First-principles data

orthorhombic germanium selenide by HSE06+D3 → calculated band gap 1.38 eV [measured: band gap = 1.1 eV (orthorhombic, indirect)]
ordered Mg0.2Zn0.8S (I-4m2, tetragonal) by HSE → calculated band gap 3.53 eV
V3Tl2HS6 (P63/mcm, hexagonal) by r2SCAN+rVV10 → calculated band gap 0.00 eV
Sr4Zn2Ge (Pnma) by r²SCAN → calculated band gap 0.00 eV
Al9Nb2Zr4Mg2Sc2 (P-6m2, hexagonal) by r²SCAN → calculated band gap 0.00 eV
GaNiY (Pnma, orthorhombic) by r²SCAN → calculated band gap 0.00 eV
RaPb2TeSe2 (Cmcm) by DD-r2SCANH with spin-orbit coupling → calculated band gap 0.91 eV
TcIn14MnO24 (P-1, triclinic) by r²SCAN → calculated band gap 0.00 eV
Na2Si2O5 (Aem2) by HSE → calculated band gap 6.22 eV
Cu2SiS3 (Imm2) by HSE → calculated band gap 1.22 eV [measured: Cu2SiS3 (phase not stated): band gap = 2.56 eV]
VSrSi2O6 (C2/c, monoclinic) by HSE → calculated band gap 3.46 eV
Be3Mo (P63/mmc, hexagonal) by r²SCAN → calculated band gap 0.00 eV